DFT results

Task: estimate the TPSS result for TaMo3C4 in Cmmm, orthorhombic (in the TaNb3C4 lattice).
Answer: density of states within about 0.2 eV of the Fermi level 0.602 states/eV per atom

Q: What does DFT-PBE give for HfZr2Se6 in I4/mmm (remark: doubtful)?
A: The density of states within about 0.2 eV of the Fermi level is 0.351 states/eV per atom.

Task: estimate the RPBE result for CsCl-type LuHg in Pm-3m, cubic.
Answer: density of states within about 0.2 eV of the Fermi level 0.669 states/eV per atom and mean Fermi velocity 5.556 10⁵ m/s

Task: estimate the DFT-PBEsol result for Fe5Co4Pt in P4/mmm, tetragonal.
Answer: density of states within about 0.2 eV of the Fermi level 0.769 states/eV per atom, spin polarisation near the Fermi level -61.13 % and largest spin moment on one atom 2.819 μB